DFT results

formula, space group, case, method, remark, result
BaMg4Ga2Al, P4/mmm, -, DFT (r2SCAN), -, volume per atom 25.1 Å3/atom
MgRuAs, P-62m, -, PBEsol+DMFT, -, theoretical bandgap 0.00 eV
MgTi5Al2, Cmmm, -, DFT (LDA), -, heat of formation -0.18 eV/atom
Al2In2PAsSb2, Fmm2, +1% axial strain in the [100] direction, HSEsol, -, min. optical phonon freq. at Γ (imag. as negative) 64.59 cm⁻¹
KAgAcScSe4, P2/m, -, WC, doubtful: it includes the strain energy of another functional's geometry, enthalpy of mixing ΔH_mix from the P2/m end members K2AcScSe4 and Ag2AcScSe4 3.083 meV per atom
KAgPbF6, P312, -, hybrid DFT (HSE06), -, volume per atom 19.7 Å3/atom
Z phase (TaCrN), -, -, hybrid DFT (HSE06), -, volume per atom 10.9 Å3/atom
Ca3Sb2S4Te2, R-3m, -0.75% biaxial strain in the (0001) plane, r²SCAN+D3(BJ), -, total energy per atom referenced to zero strain 0.954 meV per atom; mean in-plane stress (negative in compression) -0.787 GPa
Ga2SnI6, R3, -, SCAN+rVV10, -, hole effective mass (harmonic mean over directions) 1.230 mₑ
Al2GeTe, I-42d, -, PET-MAD-S 1.6 (machine-learned potential), -, volume per atom 26.5 Å3/atom
ordered Ge0.5Si3.5C, R3m, "under biaxial strain of -3% in the (0001) plane, other dimensions fixed", PET-MAD-S 1.6 (machine-learned potential), without LO-TO splitting, top zone-centre optical mode 800 cm⁻¹
irarsite (IrAsS), P213, -, rMGGAC, -, theoretical bandgap 2.19 eV
K2CdSiS3Te, Cm, -, PET-MAD-S 1.6 (machine-learned potential), -, volume per atom 28.7 Å3/atom
ZrPdNiSn, F-43m, -, hybrid DFT (HSE06), -, N(E) within ~0.2 eV of EF 0.329 states/eV per atom; average band velocity magnitude at EF 5.891 10⁵ m/s; arithmetic mean of the Voigt and Reuss shear moduli 39.57 GPa; Young's modulus (Voigt–Reuss–Hill average) 109.6 GPa; C11 180.2 GPa; C12 147.2 GPa
ordered Sn0.25Ge0.625Si0.125, R3m, -, DFT (r2SCAN), -, N(E) within ~0.2 eV of EF 0.123 states/eV per atom
ScNbS4, C2/m, -, hybrid DFT (HSE06), -, theoretical lowest direct band-gap energy E_dir 1.744 eV
CoSi, C2/m, constrained to the PtSi lattice, DFT (r2SCAN), -, mean NN distance 2.324 Å; ⟨d⟩ from the Co site to its 4 NNs 2.359 Å
Pt2PdZn4, I4/mmm, -, DFT (LDA), -, volume per atom 14.7 Å3/atom
BeZn3SSe3, P3m1, -, PET-MAD-S 1.6 (machine-learned potential), -, arithmetic mean of the Voigt and Reuss shear moduli 34.09 GPa; Young's modulus (Voigt–Reuss–Hill average) 87.44 GPa; C11 112.6 GPa; C12 46.97 GPa; C13 35.53 GPa; C33 142.2 GPa
HfPtS2Se2, Cm, -, PET-MAD-S 1.6+D3(BJ) (machine-learned potential), without LO-TO splitting, top zone-centre optical mode 348 cm⁻¹
SrPt3Ga2, P6/mmm, -, PET-OMAD-S (machine-learned potential), -, bulk elastic modulus 134 GPa
InAl3As4, P3m1, -, hybrid DFT (HSE06), -, heat of formation -0.53 eV/atom
ordered Mg0.8Zn0.2O, R-3m, -, PET-MAD-S 1.6 (machine-learned potential), -, "min. optical phonon freq. at Γ (imag. as negative) 117.0 cm⁻¹; isotropic average of the lattice thermal conductivity tensor at room temperature 13.41 W/mK; in-plane (⊥ c) lattice thermal conductivity at room temperature 16.08 W/mK; lattice contribution to the c-axis thermal conductivity at room temperature 8.060 W/mK; κl,avg (300 K, no isotope scattering) 14.12 W/mK"
AgMg3Zn2, Amm2, -, MS2, -, N(E) within ~0.4 eV of EF 0.269 states/eV per atom
CaYSe2, P4/mmm, -, DFT (r2SCAN), -, heat of formation -2.15 eV/atom
NaAg4Cl5, I4/mmm, -, hybrid DFT (HSE06), -, heat of formation -0.87 eV/atom
Hf4GaPb, I422, -, DFT-PBEsol, -, heat of formation -0.22 eV/atom
ZrSnPtS6, P3m1, +1.5% shear strain between [11-20] and [1-100], r²SCAN+D3(BJ), -, mean NN distance 2.497 Å; shortest Zr–X distance (X in the first shell) 2.546 Å; distance from zirconium to the furthest atom in its first coordination sphere 2.559 Å
HfCrN, P4/nmm, -, OFR2, -, volume per atom 11.6 Å3/atom
CdZn5S6, R3m, -, r²SCAN+rVV10, -, volume per atom 20.2 Å3/atom
pyrite-type MgTe2, -, -, DFT-PBEsol, -, polycrystalline Poisson's ratio ν (Hill average) 0.267; longitudinal wave velocity of the polycrystalline aggregate 3.692 km s⁻¹; transverse wave speed cT in a polycrystalline solid 2.081 km s⁻¹; θD^el 225.4 K
wurtzite MgSe, P63mc, -1% (0001) biaxial strain, DFT-PBEsol, -, εs 7.2